| compound | space group | functional | result |
|---|---|---|---|
| Co6TaTi5 | Cmmm, orthorhombic | DFT (r2SCAN) | Ti 3d partial density of states at the Fermi level per eV per Ti atom 0.88; Ta 5d partial density of states at the Fermi level per eV per Ta atom 1.13; Co 3d partial density of states at the Fermi level per eV per Co atom 0.25 |
| Zn2SrBr6 | C2/c, monoclinic | r2SCAN+rVV10 | zz component of the Sr electric-field-gradient tensor in its principal axis system 1.10 ×10²¹ V/m²; electric field gradient asymmetry η at the strontium nucleus 0.53; unsigned quadrupole coupling constant (QCC) of Sr 8.14 MHz; highest NQR transition frequency for Sr 1.33 MHz; zz component of the Zn electric-field-gradient tensor in its principal axis system 1.93 ×10²¹ V/m²; electric field gradient asymmetry η at the zinc nucleus 0.49 |
| Pd3NiSe6 | R3, rhombohedral | DFT (r2SCAN) | Fermi-level density of states 0.45 per eV per atom |
| RhFe4V | F-43m, cubic | hybrid DFT (HSE06) | computed VBM–CBM gap 0.0 eV |
| RbTlZn2Br6 | C2/c | r2SCAN+rVV10 | Zn–Br nearest-neighbor distance 2.35 Å; Tl–Br nearest-neighbor distance 3.29 Å; Rb–Br nearest-neighbor distance 3.51 Å |
| NpNaCl5 | C2/c, monoclinic | r2SCAN+U | heat of formation -2.1 eV per atom |
| PbBa4S5 | I4, tetragonal | r2SCAN+rVV10 | m_e* 0.49 m₀ |
| PuCrBa2O6 | Fm-3m, cubic | hybrid DFT (HSE06) | computed smallest direct gap 2.72 eV |